Calculations on V₂CGe MAX phase with rSCAN yield an average volume per atom of 11.7 Å³ per atom.